DFT results

Formula & System & Functional & Remark & E$_{ad}$ (negative values indicate attraction to the surface) [eV] \\
\hline
ZrCl$_4$ on amorphous SiO$_2$ with 4.1 Si-CH$_3$ groups/nm² & coverage 0.69 per nm², intact & HSE06-D3//r2SCAN+rVV10 & not checked against measurements; one small patch, and a learned potential made the glass; at best metastable, as a reacted form is lower in r2SCAN+rVV10 & -1.07 \\
BCl$_3$ adsorbate on chlorinated P2_1/c HfO$_2$(-111), 2.3 terminal and 6.9 bridging Cl nm⁻² & coverage 0.76 per nm², intact & rev-vdW-DF2//r2SCAN+rVV10 & not checked against measurements & -0.31 \\
aniline adsorbed on bare Si(100), with buckled dimers (p(2×2)) & coverage 0.85 per nm², intact & HSE06-D3//r2SCAN+rVV10 & the same calculation in r2SCAN+rVV10 missed its lab check & -2.28 \\
MeNH2 adsorbed on hydroxylated α-Al2O3(0001), with 15.3 bridging OH per nm² & coverage 0.73 per nm², intact & r2SCAN+rVV10 & not checked against measurements & -0.57 \\